Calculated properties

Task: estimate the r²SCAN+rVV10 result for stannite Ag2CdGeSe4.
Answer: shear modulus μ 12 GPa and elastic modulus (E) 34 GPa

Task: estimate the r²SCAN+U+rVV10 result for the (101) facet of triclinic La2CuO2(O2)2 (No. 2) (remark: may be polar).
Answer: γ_surf 1.41 J/m^2

Q: What does r²SCANh give for Ga32As7P24N (P-43m)?
A: The computed band gap is 1.65 eV.

Task: estimate the r2SCAN result for tetragonal Sr2TeF2 (No. 139).
Answer: heat of formation -3.35 eV/atom

Q: What does r2SCAN give for Mn3Pd6Bi (C2/m)?
A: The heat of formation is -0.40 eV/atom.

Task: estimate the r2SCAN result for RbNaTlGaF6 (F-43m).
Answer: mean atomic volume 14.8 Å³ per atom

Task: estimate the r²SCAN+rVV10 result for Nowotny–Juza LiMgAs.
Answer: density ρ 3.03 g cm⁻³, energy relative to competing phases -90 meV per atom and cohesion energy 3.05 eV/atom

Task: estimate the r2SCAN result for monoclinic KAgMgSiO4 (No. 7).
Answer: heat of formation -2.27 eV/atom

Task: estimate the r²SCANh result for NaCu15Zn8Sn8S32 (P-4).
Answer: net spin moment 0.00 μB per atom

Task: estimate the r2SCAN result for tetragonal Fe2Co3Pd6Sn (No. 123).
Answer: density ρ 10.47 g cm⁻³, energy relative to competing phases 25 meV per atom, cohesion energy 4.52 eV/atom and electronic DOS g(EF) 0.54 per eV per atom

Q: What does r2SCAN give for the (100) facet of cubic ScNi4Sn (No. 216) (ISPIN = 1)?
A: The γ_surf is 1.76 J/m^2.

Task: estimate the r²SCAN+rVV10 result for In2GaAlAs4 (R3m).
Answer: density ρ 5.14 g cm⁻³

Task: estimate the r2SCAN result for Zr4SeS (P4mm).
Answer: bulk modulus 99 GPa

Q: What does r2SCAN give for tetragonal TiNiCu (No. 107)?
A: The mean atomic volume is 12.6 Å³ per atom.

Task: estimate the r²SCAN+rVV10 result for monoclinic Rb2GeS3 (No. 12).
Answer: self-trapping energy of the hole polaron 0.32 eV and depth of the hole polaron level 1.09 eV

Q: What does r²SCAN+U+rVV10 give for rhombohedral Ni5O8 (No. 166)?
A: The bulk modulus is 136 GPa.

Q: What does r2SCAN give for Ba2Nb2TeO10 (Pbca)?
A: The heat of formation is -2.69 eV/atom.

Q: What does the study of a defect (r²SCAN, against HSE06's band edges, with one trapped carrier's self-interaction removed) give for As replacing Se (As_{Se}) in orthorhombic CsBeScSe3 (No. 63)?
A: The ΔHf of the defect at EF = E_VBM + Eg/2 in its most favorable growth limit is 0.43 eV.

Task: estimate the r2SCAN result for hexagonal Y3Zr3AuBi2 (No. 189).
Answer: mean atomic volume 26.2 Å³ per atom

Task: estimate the r2SCAN result for Sr4SnO6 (R-3c).
Answer: density ρ 5.51 g cm⁻³, energy relative to competing phases 25 meV per atom and cohesion energy 5.24 eV/atom

Task: estimate the r²SCAN+rVV10 result for tetragonal Ba7Bi3 (No. 139).
Answer: site magnetic moment (max.) 0.05 μ_B, magnetisation μ0M 0.00 T, abs(P(EF)) 0.00 % and ferromagnetic stabilization energy relative to the lowest competing magnetic order -25 meV per magnetic atom

Q: What does r²SCAN+D4 give for the (0001) surface of Zr3P2SeI (R3m)?
A: The γ_surf is 0.15 J/m^2.

Task: estimate the r2SCAN result for the (210) facet of tetragonal Lu2InSi2 (No. 127).
Answer: γ_surf 1.01 J/m^2

Task: estimate the r2SCAN result for tetragonal Ta2Sb (No. 129).
Answer: shear modulus μ 37 GPa and elastic modulus (E) 92 GPa